C2H8Br3CuNO in P-1 / r²SCAN+rVV10 / electron density of states mass 13 m_e / effective density of conduction states at 300 K 1.2e+21 per cm³ / distance to the next conduction band of its spin 0.02 eV / hole mass 20 m_e / hole density of states mass 12 m_e / effective density of valence states at 300 K 1.1e+21 per cm³
Tl2Cr2GeS6 in C2/m / DFT (r2SCAN) / electron density of states mass 3.8 m_e / effective density of conduction states at 300 K 1.9e+20 per cm³ / distance to the next conduction band of its spin 0.08 eV / hole mass 0.66 m_e / hole density of states mass 1.7 m_e / effective density of valence states at 300 K 5.6e+19 per cm³
Sr₂AmNbO₆ in P2₁/c / DFT (r2SCAN) / electron density of states mass 2.3 m_e / effective density of conduction states at 300 K 8.9e+19 per cm³ / distance to the next conduction band of its spin 0.00 eV / distance to the conduction bottom of the other spin 1.04 eV / hole mass 5.1 m_e / hole density of states mass 3.3 m_e
RuPS in P2₁/c / DFT (r2SCAN) / electron density of states mass 2.4 m_e / effective density of conduction states at 300 K 9.3e+19 per cm³ / distance to the next conduction band 0.00 eV / hole mass 0.83 m_e / hole density of states mass 1.3 m_e / effective density of valence states at 300 K 3.7e+19 per cm³
Na₄Y₃BiS₈ in R-3m / DFT (r2SCAN) / electron density of states mass 1.2 m_e / effective density of conduction states at 300 K 3.3e+19 per cm³ / distance to the next conduction band 0.00 eV / hole mass 1.3 m_e / hole density of states mass 5.7 m_e / effective density of valence states at 300 K 3.4e+20 per cm³
Rb₃NaBe₂H₈ in P-3m1 / DFT (r2SCAN) / electron density of states mass 0.94 m_e / effective density of conduction states at 300 K 2.3e+19 per cm³ / distance to the next conduction band 0.72 eV / hole mass 1.8 m_e / hole density of states mass 2.4 m_e / effective density of valence states at 300 K 9.3e+19 per cm³
Rb₂NaPuCl₆ in P2₁/c / r²SCAN+rVV10 / electron density of states mass 21 m_e / effective density of conduction states at 300 K 2.4e+21 per cm³ / distance to the next conduction band of its spin 0.00 eV / distance to the conduction bottom of the other spin 1.64 eV / hole density of states mass 25 m_e / effective density of valence states at 300 K 3.1e+21 per cm³
Rb₂Li₂HfS₄ in C2/m / DFT (r2SCAN) / electron density of states mass 1.9 m_e / effective density of conduction states at 300 K 6.7e+19 per cm³ / distance to the next conduction band 1.47 eV / hole mass 0.94 m_e / hole density of states mass 2.2 m_e / effective density of valence states at 300 K 8.1e+19 per cm³
Ba₃Ga₁₀GeO₂₀ in C2/m / DFT (r2SCAN) / electron density of states mass 0.33 m_e / effective density of conduction states at 300 K 4.8e+18 per cm³ / distance to the next conduction band 2.01 eV / hole mass 5.1 m_e / hole density of states mass 7.7 m_e / effective density of valence states at 300 K 5.4e+20 per cm³
RbC₁₀ in Im-3 / DFT (r2SCAN) / electron density of states mass 7.6 m_e / effective density of conduction states at 300 K 5.3e+20 per cm³ / distance to the next conduction band 0.00 eV / hole mass 2.2 m_e / hole density of states mass 5.2 m_e / effective density of valence states at 300 K 2.9e+20 per cm³
Eu₂GdSbO₆ in I4/m / DFT (r2SCAN) / electron density of states mass 0.27 m_e / effective density of conduction states at 300 K 3.6e+18 per cm³ / distance to the next conduction band of its spin 0.48 eV / distance to the conduction bottom of the other spin 0.36 eV / hole density of states mass 39 m_e / effective density of valence states at 300 K 6.1e+21 per cm³
Li2Mn(HPO4)(PO4) in P21 / r²SCAN+U / electron density of states mass 25 m_e / effective density of conduction states at 300 K 3.1e+21 per cm³ / distance to the next conduction band of its spin 0.00 eV / hole mass 5.1 m_e / hole density of states mass 5.3 m_e / effective density of valence states at 300 K 3.1e+20 per cm³
TlSrTeI in R3m / r²SCAN+rVV10 / electron density of states mass 4.5 m_e / effective density of conduction states at 300 K 2.4e+20 per cm³ / distance to the next conduction band 0.32 eV / hole mass 0.81 m_e / hole density of states mass 0.87 m_e / effective density of valence states at 300 K 2e+19 per cm³
Cs₂NaVO₄ in P2₁/m / DFT (r2SCAN) / electron density of states mass 4.9 m_e / effective density of conduction states at 300 K 2.7e+20 per cm³ / distance to the next conduction band 0.00 eV / hole mass 8.2 m_e / hole density of states mass 14 m_e / effective density of valence states at 300 K 1.3e+21 per cm³
Tl₂Pd₂O₇ in Fd-3m / DFT (r2SCAN) / electron density of states mass 0.51 m_e / effective density of conduction states at 300 K 9.2e+18 per cm³ / distance to the next conduction band 0.18 eV / hole mass 1.7 m_e / hole density of states mass 4.1 m_e / effective density of valence states at 300 K 2.1e+20 per cm³
Cs₃SbSe₄ in Pnma / r²SCAN+rVV10 / electron density of states mass 0.71 m_e / effective density of conduction states at 300 K 1.5e+19 per cm³ / distance to the next conduction band 0.18 eV / hole mass 8.3 m_e / hole density of states mass 5.7 m_e / effective density of valence states at 300 K 3.4e+20 per cm³
NaUI4Br2 in C2 / r²SCAN+U / electron density of states mass 9.5 m_e / effective density of conduction states at 300 K 7.4e+20 per cm³ / distance to the next conduction band of its spin 0.01 eV / hole mass 2.9 m_e / hole density of states mass 6.4 m_e / effective density of valence states at 300 K 4.1e+20 per cm³
Rb₂TlVI₆ in R-3 / r²SCAN+U+rVV10 / electron density of states mass 10 m_e / effective density of conduction states at 300 K 8.3e+20 per cm³ / distance to the next conduction band of its spin 0.96 eV / hole mass 3.4 m_e / hole density of states mass 4.5 m_e / effective density of valence states at 300 K 2.4e+20 per cm³
Mo2(PO4)3 in P1 / r²SCAN+U / electron density of states mass 2.4 m_e / effective density of conduction states at 300 K 9.6e+19 per cm³ / distance to the next conduction band of its spin 0.02 eV / distance to the conduction bottom of the other spin 0.81 eV / hole mass 5.0 m_e / hole density of states mass 3.8 m_e
Ag₂MgSnSe₄ in I-42m / r²SCAN+rVV10 / electron density of states mass 0.11 m_e / effective density of conduction states at 300 K 8.9e+17 per cm³ / distance to the next conduction band 2.06 eV / hole mass 0.80 m_e / hole density of states mass 1.7 m_e / effective density of valence states at 300 K 5.5e+19 per cm³
Bi₄PdO₇ in C2/m / DFT (r2SCAN) / electron density of states mass 1.4 m_e / effective density of conduction states at 300 K 4.3e+19 per cm³ / distance to the next conduction band 1.81 eV / hole mass 2.2 m_e / hole density of states mass 3.8 m_e / effective density of valence states at 300 K 1.9e+20 per cm³
Cs₃CrBr₆ in P2₁/c / r²SCAN+U+rVV10 / electron density of states mass 5.3 m_e / effective density of conduction states at 300 K 3.1e+20 per cm³ / distance to the next conduction band of its spin 0.02 eV / hole mass 9.5 m_e / hole density of states mass 9.6 m_e / effective density of valence states at 300 K 7.5e+20 per cm³
C₁₄H₁₄Br₂O₂Se in P-1 / r²SCAN+rVV10 / electron density of states mass 7.5 m_e / effective density of conduction states at 300 K 5.2e+20 per cm³ / distance to the next conduction band 0.01 eV / hole mass 11 m_e / hole density of states mass 12 m_e / effective density of valence states at 300 K 9.9e+20 per cm³
MgTaNbO₆ in P2₁2₁2 / DFT (r2SCAN) / electron density of states mass 16 m_e / effective density of conduction states at 300 K 1.6e+21 per cm³ / distance to the next conduction band 0.00 eV / hole mass 5.1 m_e / hole density of states mass 5.7 m_e / effective density of valence states at 300 K 3.4e+20 per cm³